With B3LYP-D4/C-PCM, we obtain for the intermediate in the aqueous cleavage of the In-N bond of InCl2(H2O)-NHIn(OH)2(H2O) (a cluster model of InN) by F⁻ (3 further explicit waters, etchant at 1 mol/L, a path on which the metal first binds the new group; at this point: with the bond whole and a new group other than water on the metal) an indium–nitrogen separation along the bond to the leaving group of 2.211 Å, an In–F distance to the incoming group of 2.131 Å and an angle between the newly formed bond and the leaving-group bond of 89 deg.
With r2SCAN on r2SCAN+rVV10 geometries, we obtain for an N atom (bonded to H, C and Si, and to Si of the surface; donating an H bond to N; N-C 1.51 Å, N-Si 2.17 Å, N-surface Si 1.74 Å) of intact adsorbed SiH2(NHtBu)2 on bare (0001) β-Si3N4 (coverage = 0.67/nm2) (remark: the surface is metastable, as it has a lower form; partly dissociated, with a bond stretched by over 18%; at best metastable, as a reacted form is lower) a N Bader charge (ground state) of -1.69 e, a Bader charge on N in the core-hole state, including the charge of the hole of -1.45 e and an adsorbate's uptake of Bader electrons in response to core ionisation (overstates the charge transfer) of 0.24.